Calculated properties

| Compound | Symmetry | Case | Method | Remark | Highest zone-center phonon frequency [cm⁻¹] |
|---|---|---|---|---|---|
| TiWPtAl3 intermetallic | Amm2, No. 38 | uniaxial strain ∥ [010]: -3% | DFT (r2SCAN) | without LO-TO splitting | 381 |